Calculated properties

## a-InZnO (In:Zn = 1:3), Zn atom (bonded to 4 O and 1 H; to 4 O without the defect; 1.73 Å from the defect) at two interstitial H from a split H2 (charge 0; as one H on metal and a hydroxyl; the metals nearest to either H are Zn at 1.6 Å, Zn at 1.7 Å, Zn at 2.5 Å, Zn at 2.5 Å and In at 2.7 Å)
r2SCAN meta-GGA results
remark: not checked against measurements; a learned potential made the glass; includes a lasting rearrangement of the glass; with the core hole its sign may differ
ΔE_B(Zn 1s, initial state) with respect to the pristine-film Zn average: -0.08 eV
initial-state Zn 1s core-level binding energy shift relative to the same atom in the defect-free structure: -0.21 eV

## a-InZnO (In:Zn = 1:5), Zn atom (bonded to 4 O; 2.64 Å from the defect) at an O vacancy (charge +2; the missing O was bonded to 2 In and 2 Zn; nearest metals In at 2.4 Å, In at 2.5 Å, Zn at 2.6 Å, Zn at 2.6 Å and Zn at 3.4 Å)
r2SCAN meta-GGA results
remark: not checked against measurements; a learned potential made the glass; without the cell's charged background, about 0.2 eV higher per unit of positive charge; with the core hole its sign may differ
ΔE_B(Zn 1s, initial state) with respect to the pristine-film Zn average: 0.26 eV
initial-state Zn 1s core-level binding energy shift relative to the same atom in the defect-free structure: 0.28 eV

## a-InZnO (In:Zn = 1:1), Zn atom (bonded to 4 O; to 3 O without the defect; 3.52 Å from the defect) at interstitial H (charge -1; as a hydroxyl; nearest metals Zn at 2.4 Å, Zn at 2.5 Å, Zn at 2.6 Å, Zn at 2.8 Å and In at 3.3 Å)
r2SCAN meta-GGA results
remark: not checked against measurements; a learned potential made the glass; it may ionize in a larger cell; metals trap two of the electrons, and in HSE06 such forms are almost never as stable as charge +1; without the cell's charged background, about 0.2 eV higher per unit of positive charge; with the core hole its sign may differ
ΔE_B(Zn 1s, initial state) with respect to the pristine-film Zn average: 0.41 eV
initial-state Zn 1s core-level binding energy shift relative to the same atom in the defect-free structure: -0.19 eV

## a-GaZnO (Ga:Zn = 1:2), Zn atom (bonded to 4 O; 3.81 Å from the defect) at an O vacancy holding one H (charge +1; as H on metal; the missing O was bonded to 1 Ga and 3 Zn; nearest metals Ga at 1.8 Å, Zn at 2.3 Å, Zn at 2.4 Å, Zn at 2.5 Å and Zn at 3.6 Å)
r2SCAN meta-GGA results
remark: not checked against measurements; a learned potential made the glass; without the cell's charged background, about 0.2 eV higher per unit of positive charge; with the core hole its sign may differ
ΔE_B(Zn 1s, initial state) with respect to the pristine-film Zn average: -0.14 eV
initial-state Zn 1s core-level binding energy shift relative to the same atom in the defect-free structure: -0.10 eV

## a-GaZnO (Ga:Zn = 1:5), Zn atom (neighbours O at 1.90, 1.92, 2.00 and 2.19 Å; nearest metal Ga at 3.06 Å; 2.63 Å from the defect) at interstitial H (charge +1; as a hydroxyl; nearest metals Zn at 2.4 Å, Ga at 2.5 Å, Zn at 2.6 Å, Ga at 2.6 Å and Zn at 2.8 Å)
r2SCAN meta-GGA results
remark: not checked against measurements; a learned potential made the glass; without the cell's charged background, about 0.2 eV higher per unit of positive charge; with the core hole its sign may differ
ΔE_B(Zn 1s, initial state) with respect to the pristine-film Zn average: 0.40 eV
initial-state Zn 1s core-level binding energy shift relative to the same atom in the defect-free structure: 0.57 eV

## a-InGaZnO (In:Ga:Zn = 2:1:3), Zn atom (bonded to 4 O; 2.80 Å from the defect) at an O vacancy (charge +2; the missing O was bonded to 2 In and 1 Zn; nearest metals In at 2.3 Å, In at 2.5 Å, Zn at 2.8 Å, Ga at 2.9 Å and Ga at 3.0 Å)
r2SCAN meta-GGA results
remark: not checked against measurements; a learned potential made the glass; without the cell's charged background, about 0.2 eV higher per unit of positive charge; with the core hole its sign may differ
ΔE_B(Zn 1s, initial state) with respect to the pristine-film Zn average: 0.65 eV
initial-state Zn 1s core-level binding energy shift relative to the same atom in the defect-free structure: 0.16 eV

## a-GaZnO (Ga:Zn = 1:1), Zn atom (neighbours O at 1.92, 1.95 and 1.97 Å; H at 1.63 Å; nearest metal Ga at 3.09 Å; 1.63 Å from the defect) at an O vacancy holding one H (charge -1; as H on metal; the missing O was bonded to 1 Ga and 3 Zn; nearest metals Zn at 1.7 Å, Zn at 1.9 Å, Ga at 2.2 Å, Zn at 2.6 Å and Ga at 3.2 Å)
r2SCAN meta-GGA results
remark: not checked against measurements; a learned potential made the glass; metals trap two of the electrons; without the cell's charged background, about 0.2 eV higher per unit of positive charge; with the core hole its sign may differ
ΔE_B(Zn 1s, initial state) with respect to the pristine-film Zn average: 0.11 eV
initial-state Zn 1s core-level binding energy shift relative to the same atom in the defect-free structure: 0.20 eV